Calculated properties

Formula, Space group, System, Method, Mass density [g/cm3], Atomisation energy per atom [eV per atom], Fermi-level density of states [per eV per atom]
Nb2S2F, C2/m, no spin, PBE, 5.45, 5.69, 0.29